Calculated properties

| Crystal | Symmetry | Theory | Result |
|---|---|---|---|
| IrSi<sub>2</sub> | Fm-3m, #225 | DFT-r2SCAN | average surface energy of the equilibrium crystal shape 1.13 J/m2; particle flatness (Wulff model) 1; elongation of the equilibrium crystal shape 1; formation energy ΔE<sub>f</sub> for a 5 nm crystallite -0.382 eV per atom |
| Al<sub>8</sub>B<sub>14</sub>Cd | P-6m2, #187 | DFT-r2SCAN | average surface energy of the equilibrium crystal shape 0.81 J/m2; Wulff area fraction of the main facet family 57 %; particle flatness (Wulff model) 3.83; elongation of the equilibrium crystal shape 1; formation energy ΔE<sub>f</sub> for a 5 nm crystallite 0.069 eV per atom |